Calculations on Ag2P3 in C2/m with r²SCAN yield a bulk modulus of 75 GPa.

With r2SCAN+rVV10, we obtain for KSbSe2(011) surface in P-1 a surface energy of 0.27 J/m2.